Simulation summary

## RuSi<sub>2</sub> (100) in Cmce, top layer Ru, then 4 Si
r2SCAN meta-GGA results
E<sub>surf</sub>: 2.4 J/m^2

## CaB4S7 in Pmn21, interstitial Ca, in the growth that favours it most
r²SCAN with HSE06 band edges results
E<sub>f</sub>(q = +2, E<sub>F</sub> = E<sub>VBM</sub>): 1.13 eV
E<sub>f</sub>(q = +1, E<sub>F</sub> = E<sub>VBM</sub>): 3.94 eV

## Ru<sub>2</sub>TiGe (100) in Fm-3m, top layer a half layer of Ru, then TiGe
r2SCAN meta-GGA results
outward shift δz of outer Ru atoms with respect to mid-slab: -0.24 angstrom

## ordered Sr<sub>0.5</sub>Ca<sub>0.5</sub>F<sub>2</sub> in R-3m, substitutional Li impurity at the Sr site, in the growth that favours it most
r²SCAN with HSE06 band edges results
remark: further charges may be stable
E<sub>f</sub>(q = 0, E<sub>F</sub> = E<sub>VBM</sub>): 0.74 eV
E<sub>f</sub>(q = -1, E<sub>F</sub> = E<sub>VBM</sub>): 3.75 eV

## LaMgB<sub>3</sub>O<sub>7</sub> (110) in Cmme, top layer a half layer of BO, then O
r2SCAN meta-GGA results
E<sub>SS</sub> − E<sub>V</sub> (filled surface states): 0.99 eV
onset of empty surface states below the bulk CB edge: 0.11 eV
average surface stress (f<sub>xx</sub> + f<sub>yy</sub>)/2 (positive in tension): 0.3 N/m

## CdGaPS in R3m, In on Cd's site, in the growth that favours it most
r²SCAN with HSE06 band edges results
E<sub>f</sub>(q = +1, E<sub>F</sub> = E<sub>VBM</sub>): -1.22 eV
E<sub>f</sub>(q = 0, E<sub>F</sub> = E<sub>VBM</sub>): 0.89 eV
E<sub>f</sub>(q = -1, E<sub>F</sub> = E<sub>VBM</sub>): 3.46 eV

## orpiment (As2S3) in P21/c, Cl on S's site, site 4e at 0.06 0.71 0.12
r²SCAN+rVV10 with HSE06 band edges results
PL band width W(300 K) for hole capture by the 0 state: 0.45 eV

## Sr<sub>2</sub>ZrO<sub>4</sub> in Pbam, substitutional N impurity at the O site, site 4g at 0.21 0.05 0
r²SCAN with HSE06 band edges results
remark: further charges may be stable
no-phonon line energy for electron trapping by the defect in charge state 0: 3.10 eV
reorganisation energy λ for electron capture by a centre of charge 0: 1.37 eV
mean phonon energy E<sub>ph</sub> for capture of an electron by the 0 charge state: 47 meV
lower bound on the HR factor for electron capture at charge 0: 29.2
classical barrier for nonradiative electron capture in the 0 charge state: 0.55 eV
photoluminescence peak energy for radiative recombination of a conduction-band electron with the defect in charge state 0: 1.73 eV

## Hf<sub>3</sub>Mn<sub>2</sub>Ga<sub>6</sub> (001) in Pmmn, top layer Hf, then 2 Ga and 2 Hf
r2SCAN meta-GGA results
electron work function: 4.2 eV

## AlN, substitutional Zr impurity at the Al site complexed with a substitutional Mg impurity at the Al site
HSE06 hybrid DFT results
remark: at or just beyond a band edge in HSE06
(−1/−2) thermodynamic transition level above the valence band edge: 5.88 eV
(−1/−2) thermodynamic transition level below the conduction band edge: -0.29 eV

## GaAl3N4 in Pm, Si on Al's site, site 1b at 1.0 0.5 0.5
DD-RSH-CAM results
(+1/0) thermodynamic transition level above the valence band edge: 5.64 eV
donor ionization energy (+1/0): 0.05 eV

## LuAsO<sub>4</sub> (101) in I4<sub>1</sub>/amd, top layer Lu, then 2 O
r2SCAN meta-GGA results
E<sub>surf</sub>: 1.2 J/m^2

## Ag<sub>2</sub>CdZn<sub>3</sub>Ga<sub>2</sub>S<sub>8</sub> in P1, substitutional Al impurity at the Zn site, site 1a at 0.99 0.5 0.76, in the growth that favours it most
r²SCAN with HSE06 band edges results
formation energy (E<sub>F</sub> = E<sub>g</sub>/2): 0.10 eV

## Ba<sub>2</sub>(O<sub>2</sub>)F<sub>2</sub> (001) in C2/m, top layer F, then Ba, from the bulk band edges
HSE06 hybrid DFT results
ionization potential: 5.3 eV

## NaAuO2 in Cmcm, (110) surface, ending in Na over 2 O, from the bulk band edges
HSE06 hybrid DFT results
ionization potential: 5.7 eV

## Nb<sub>4</sub>CoP (100) in P4/mcc, top layer a half layer of P, then Nb
r2SCAN meta-GGA results
electron work function: 4.2 eV